Computed values

Compound; Space group; Method; Result
SnHgEuS4; Ama2, No. 40; r2SCAN+rVV10; "Vzz(Eu) -6.57 ×10²¹ V/m²; EFG asymmetry parameter η at the Eu site 0.41; magnitude of CQ(Eu) 143 MHz; max. NQR freq. (Eu) 41.8 MHz; Vzz(Sn) -9.45 ×10²¹ V/m²; EFG asymmetry parameter η at the Sn site 0.63"
FeCoP; P4/nmm; r2SCAN meta-GGA; "Vzz(Fe) -4.89 ×10²¹ V/m²; EFG asymmetry parameter η at the Fe site 0.00; Vzz(Co) 1.64 ×10²¹ V/m²; EFG asymmetry parameter η at the Co site 0.00; magnitude of CQ(Co) 16.7 MHz; max. NQR freq. (Co) 3.57 MHz"
BeCs2GeTe4; Fddd, No. 70; r2SCAN+rVV10; "Vzz(Te) 51.3 ×10²¹ V/m²; EFG asymmetry parameter η at the Te site 0.39"
Sc2MgRh3; P-3m1; r2SCAN meta-GGA; "Vzz(Sc) 0.52 ×10²¹ V/m²; EFG asymmetry parameter η at the Sc site 0.00; magnitude of CQ(Sc) 2.79 MHz; max. NQR freq. (Sc) 0.598 MHz; Vzz(Mg) -0.26 ×10²¹ V/m²; EFG asymmetry parameter η at the Mg site 0.00"